Calculated properties

r2SCAN run on Zn₃WO₆ (space group P6₃/mcm, hexagonal) finished: formation energy = -1.61 eV per atom